DFT results

monoclinic RbZn(HSeO3)2Br [P2/c] | r²SCAN (remark: without LO-TO splitting) | highest-frequency Γ mode without LO–TO splitting: 3137 cm^-1
tetragonal SmMnSbO [P4/nmm], at 600 K | r²SCAN | median mean free path of heat-carrying phonons: 10 nm | median vg (heat carriers): 2.0 km/s | median relaxation time τ of the heat carriers: 5.5 ps
rhombohedral iron chlorine boracite, at 600 K | r²SCAN+U | ω at 50% κph accumulation (100 nm grains): 83 cm^-1 | ω at 90% κph accumulation (100 nm grains): 450 cm^-1
Sr3Rh8B6 [Fmmm] | r²SCAN + spin-orbit coupling (remark: The undoped crystal's own electrons and holes change the coefficient by 10 μV/K or more up to 10²¹ per cm³ at 300 K, up to 10²¹ at 600 K and up to 10²¹ at 900 K, and the second set's often at heavier doping and lower temperature too. Those values, of which some even have their sign reversed, hang on the overlap, and on giving electrons and holes the same relaxation time. r2SCAN can close a real gap. HSE06 gives these bands no gap) | intrinsic Scc(300 K): 5 μV K⁻¹ | intrinsic Scc(600 K): 12 μV K⁻¹ | intrinsic Scc(900 K): 17 μV K⁻¹
monoclinic gallium aluminum nitride Ga3AlN4 [Cm], at 600 K | r²SCAN | cubic anharmonic force as a percentage of the harmonic force at classical thermal displacements: 19 | four-phonon percentage of the total scattering rate of heat-carrying phonons: 7 | coherences' conductivity κC as a percentage of total lattice thermal conductivity: 0.00
monoclinic BaBr2·2H2O [C2/c] | r²SCAN | optical dielectric constant: 3.01 | lattice contribution to the static dielectric constant: 5.55 | refractive index (RI): 1.73 | refractive index anisotropy (Δn): 0.031 | optical reflectivity at photon energies below Eg: 0.072 | αe: 13.8 Å³ per formula unit; vs lab value: refractive index = 1.7266 (monoclinic)
scheelite-type silver pertechnetate | r²SCAN | largest ωLO among the polar modes: 918 cm^-1
x-dicalcium silicate, at 300 K | r²SCAN | phonon frequency at which cumulative κ_lat reaches 50% of the total: 61 cm^-1 | phonon frequency at which cumulative κ_lat reaches 90% of the total: 273 cm^-1